| formula | symmetry | method | result |
|---|---|---|---|
| NpRh3Zn2 | P-3m1 | r²SCAN | Fermi-level DOS including spin-orbit effects 0.73 per eV per atom |
| K2S5 | P212121, #19 | r2SCAN+rVV10 | mh* (∥ a) 2.5 m₀; hole effective mass along b 3.0 m₀ |